Simulation summary

crystal & space group & theory & result \\
\hline
YScZnAl & F-43m, #216 & r2SCAN meta-GGA & NN Sc–Zn separation 3.01 angstrom; NN Y–Al separation 3.01 angstrom; NN Y–Zn separation 3.01 angstrom \\
YPdSi3 & I4mm & r2SCAN meta-GGA & NN Pd–Si separation 2.35 angstrom; NN Y–Si separation 3.10 angstrom \\
PtIn5 & P21/m, #11 & r2SCAN meta-GGA & NN Pt–In separation 2.80 angstrom; closest In–In contact distance 2.96 angstrom \\
ScRh5Ga4 & P4/mmm, #123 & r2SCAN meta-GGA & NN Rh–Ga separation 2.59 angstrom; NN Sc–Rh separation 2.73 angstrom \\
La2Pd4GaSb3 & P-4m2, #115 & r2SCAN meta-GGA & NN Pd–Ga separation 2.61 angstrom; NN Pd–Sb separation 2.61 angstrom; NN La–Sb separation 3.43 angstrom \\
Zr2Rh4In3 & C2/m, #12 & r2SCAN meta-GGA & NN Zr–Rh separation 2.76 angstrom; NN Rh–In separation 2.78 angstrom \\
Mg4Pt5Sn6 & R3m, #160 & r2SCAN meta-GGA & NN Mg–Pt separation 2.69 angstrom; NN Pt–Sn separation 2.69 angstrom \\
Zn(NO3)2 (zinc(II) nitrate) & R3, #146 & r2SCAN+rVV10 & NN N–O separation 1.25 angstrom; NN Zn–O separation 2.11 angstrom \\
Ca2IrH5 & I4mm, #107 & r2SCAN meta-GGA & NN Ir–H separation 1.67 angstrom; NN Ca–H separation 2.52 angstrom \\
Zr2TiGa2 & P4/mbm, #127 & r2SCAN meta-GGA & closest Ga–Ga contact distance 2.50 angstrom; NN Zr–Ga separation 2.75 angstrom; NN Ti–Ga separation 2.80 angstrom \\
CeAu2Br6 & C2/c, #15 & r2SCAN+rVV10 & NN Au–Br separation 2.43 angstrom; NN Ce–Br separation 2.67 angstrom \\
C13H8N2O5 & P-1 & r2SCAN+rVV10 & NN C–H separation 1.08 angstrom; NN C–O separation 1.22 angstrom; NN O–N separation 1.22 angstrom; closest C–C contact distance 1.38 angstrom \\
MnGa2I6Cl2 & C2/m & r2SCAN+U+rVV10 & NN Ga–Cl separation 2.24 angstrom; NN Ga–I separation 2.50 angstrom; NN Mn–Cl separation 2.61 angstrom \\
H2S·2HF & P1, #1 & r2SCAN+rVV10 & NN H–F separation 0.95 angstrom; NN H–S separation 1.35 angstrom \\
Ra2MnSi2O7 & P-421m, #113 & r2SCAN+U & NN Si–O separation 1.61 angstrom; NN Mn–O separation 2.06 angstrom; NN Ra–O separation 2.74 angstrom \\
CsBaVS4 & P21/m, #11 & r2SCAN+rVV10 & NN V–S separation 2.13 angstrom; NN Ba–S separation 3.14 angstrom; NN Cs–S separation 3.51 angstrom \\
Tl2InCrCl6 & R-3, #148 & r2SCAN+U+rVV10 & NN Cr–Cl separation 2.36 angstrom; NN In–Cl separation 3.00 angstrom; NN Tl–Cl separation 3.22 angstrom \\
Hf4VSn & C2/c, #15 & r2SCAN meta-GGA & NN Hf–V separation 2.72 angstrom; NN Hf–Sn separation 2.96 angstrom \\
La5Bi3 & P63/mcm, #193 & r2SCAN+rVV10 & NN La–Bi separation 3.28 angstrom; closest La–La contact distance 3.35 angstrom \\
HgBeO2 & I-42d, #122 & r2SCAN meta-GGA & NN Be–O separation 1.66 angstrom; NN Hg–O separation 2.29 angstrom \\
CdMnCl6 & R-3m, #166 & r2SCAN+U+rVV10 & NN Mn–Cl separation 2.30 angstrom; NN Cd–Cl separation 2.62 angstrom \\
Rb3ThPu2Se6 & C2/m & r2SCAN+rVV10 & NN Th–Se separation 2.93 angstrom; NN Pu–Se separation 2.99 angstrom; NN Rb–Se separation 3.42 angstrom \\
Ta2NbIr3 & Imma, #74 & r2SCAN meta-GGA & NN Ta–Ir separation 2.67 angstrom; closest Nb–Nb contact distance 2.75 angstrom \\
MgTi2Fe8Ga & R3m, #160 & r2SCAN meta-GGA & closest Fe–Fe contact distance 2.38 angstrom; NN Ti–Fe separation 2.77 angstrom; NN Fe–Ga separation 2.80 angstrom; NN Mg–Fe separation 2.82 angstrom \\